Computed values

BEEF-vdW run on MoNi2Zn [P4/mmm] (remark: doubtful: it includes the strain energy of another functional's geometry) finished: formation energy = -0.12 eV/atom
r2SCAN run on theta-Al2O3 [C2/m, No. 12], Pb substitutional on Al (6-fold site), 1 in every 12 substituted finished: lattice constant a = 12.01 Å, lattice constant b = 2.989 Å, lattice constant c = 5.710 Å, mean distance from the doped site to its 6 nearest neighbours = 2.279 Å, change in volume per atom = 6.315 %
rev-vdW-DF2 run on orthorhombic AlGa2PtLa(100) slab [Imm2, No. 44], film thickness 4.3 Å finished: work function = 4.01 eV
rev-vdW-DF2 run on Ti3Ta3Si4 [C2], Sb substituting for Si (site 3 of 3), 1 in 12 (remark: doubtful: it includes the strain energy of another functional's geometry) finished: substitution energy = 2.35 eV
rSCAN run on O3-TiLiS2 finished: density of states within about 0.4 eV of the Fermi level = 0.536 states/eV per atom
r2SCAN run on PdNi, (11-20) film, about 8 Å thick finished: density of states within about 0.2 eV of the Fermi level = 0.873 states/eV per atom, spin polarisation near the Fermi level = -57.09 %, largest spin moment on one atom = 1.136 μB
LDA run on orthorhombic AlZn2PdPt2Ti3(010) slab [Amm2, No. 38], film thickness 6.4 Å (remark: doubtful: it includes the strain energy of another functional's geometry) finished: surface energy = 2.75 J/m2
HSE06 run on trigonal InSc4YN6 [P-3m1, No. 164] finished: theoretical widest gap near the Fermi level = 1.326 eV, theoretical gap between filled and empty levels = 1.326 eV